Calculated properties

compound & case & functional & remark & smallest bonded O–Al distance [Å] & longest O–Al bond length [Å] & substrate–adsorbate bond distance d(O–Al) [Å] \\
\hline
bare α-Al2O3(0001) & surface O atom (bonded to 3 Al, and to Al of the adsorbate; 0.2 Å below the adsorbate-free surface's top heavy atom; one of 3 alike) beside intact adsorbed AlMe3, coverage 0.73 per nm² & r²SCAN+rVV10 & at best metastable, as a reacted form is lower & 1.78 & 2.01 & 1.91 \\